{"formula": "Bi2Sb2SeTe5", "case": "neutral Bi vacancy in a sheet, 20-atom cell", "xc": "PBEsol", "calculated max. energy gap near EF [eV]": 0.577, "calculated E_LUMO − E_HOMO [eV]": 0.000}
{"formula": "W3MoTe8", "sg": "P-6m2", "case": "neutral Te vacancy (site 3 of 4), 36-atom cell", "xc": "HSE06@PBE", "calculated max. energy gap near EF [eV]": 0.812, "calculated E_LUMO − E_HOMO [eV]": 0.812}
{"formula": "ordered AlP0.5As0.5", "sg": "P3m1", "case": "neutral As on the P site, biaxially strained by +1.2% in the (0001) plane, cell of 36 atoms", "xc": "PBE", "remark": "doubtful", "calculated max. energy gap near EF [eV]": 1.684}
{"formula": "PbSnSTe", "sg": "R3m", "case": "neutral Sn vacancy, 28-atom cell", "xc": "LDA", "calculated max. energy gap near EF [eV]": 0.421, "calculated E_LUMO − E_HOMO [eV]": 0.000}